r²SCAN predicts that an H atom (neighbours Ga at 1.62 Å (which has 3 O), In at 2.10 Å (4 O); nearest O at 2.60 and 2.69 Å) at an O vacancy holding one H (charge 0; as H on metal; the missing O was bonded to 2 In and 1 Ga; nearest metals In at 1.9 Å, Ga at 2.0 Å, In at 2.2 Å, Zn at 3.9 Å and Zn at 3.9 Å) in InGaZnO4 (amorphous, low density, 5.53 g/cm³) (remark: not checked against measurements; a learned potential made the glass; this form is never the stable one in HSE06) has a Fermi contact term of the ¹H hyperfine interaction of 89.4 MHz, a smallest-magnitude principal value of the ¹H hyperfine tensor of 84.1 MHz, an intermediate-magnitude principal value of the ¹H hyperfine tensor of 87.0 MHz and a ¹H A-tensor principal value (largest by absolute value) of 97.0 MHz.